DFT results

At the DFT-PBEsol level, Cs₂TeSeS₄ in P1, no. 1 (remark: doubtful) shows a reciprocal of the direction-averaged inverse hole effective mass of 1.146 m_0.
According to vdW-DF2, LiLa₂AuO₂TeS in Pmm2, no. 25 (1 + 1 superlattice) has a reciprocal of the direction-averaged inverse hole effective mass of 0.457 m_0.
At the rSCAN level, the strontium lithium oxide SrLi₂O₂ in I4₁/amd, no. 141 shows a reciprocal of the direction-averaged inverse hole effective mass of 1.689 m_0.
At the rev-vdW-DF2 level, CaPbTl₂Se₂Br₂ in R3m, no. 160 (1 + 1 superlattice) shows a reciprocal of the direction-averaged inverse hole effective mass of 0.380 m_0.